First-principles data

According to harmonic transition-state theory on optB88-vdW//rev-vdW-DF2, Zn(C₂H₅)₂F(ads) → Zn(C₂H₅)F(ads) + C₂H₅(ads) on Mo(110) (remark: the same calculation in rev-vdW-DF2 missed its lab check on barriers; only an estimate, as no saddle converged) has a lg(k_rev/s⁻¹) at 300 °C, site-normalised, unit coverages of 7.7.
At the harmonic transition-state theory on RPBE//rev-vdW-DF2 level, the dissociation of adsorbed cyclo[C(CH₂CH₃)(SiCl₃)CHCHCHCH] into adsorbed EtCp and SiCl₃ on the Ru/Si-terminated (110) surface of CsCl-type RuSi (remark: a much lower path may exist) shows a lg(k_rev/s⁻¹) at 300 °C, site-normalised, unit coverages of -9.5 and a base-10 logarithm of the reactive sticking coefficient at 300 °C of -26.2.